DFT results

compound	symmetry	system	functional	remark	result	measured
MnAu₅	Pmmn	+2.4% biaxial strain in the (100) plane	PBEsol+DMFT	-	maximum PM-phase persistent d-shell moment 3.903 μB; instantaneous d-shell moment (maximum over sites) 3.982 μB	-
Ga₅NPAs₃	P1	P1 order with 40% unlike pairs	PET-OMat-S (machine-learned potential)	-	V/N 20.3 Å^3/atom	-
cadmium selenide	P6₃/mmc	started as NiAs type	rev-vdW-DF2	-	K0 65 GPa	CdSe (P63mc): bulk modulus 55 GPa
SrPd₂SnP	I4mm	+2.4% biaxial strain in the (001) plane	DFT-r2SCAN	-	V/N 21.1 Å^3/atom	-
Mg2Pb3GeSn2S8	C2/m	-	PET-MAD-S 1.6 (machine-learned potential)	without LO-TO splitting	ω_max(Γ) 288 1/cm	-
CFN	Imm2	at 2 GPa	DFT (LDA)	-	electron effective mass m* 0.88 m0	-
Li₂AlGaTe₄	Pc	-	DFT-PBEsol	-	hole effective mass (harmonic mean over directions) 0.369 m0	-
CaTl₂Se₂O₈	R3̄m	-	DFT-PBEsol	without LO-TO splitting	ω_max(Γ) 873 1/cm	-